Calculated properties

At the ωB97M-V/SMD//B3LYP-D4 with no outer waters level, [Au(C3H3N2)2]⁻ in aqueous solution (linear, singlet, ligand bound by 2 ring N; ligand, in any protonation state: pyrazole) shows an Au–N(ring) Wiberg bond index of 0.42.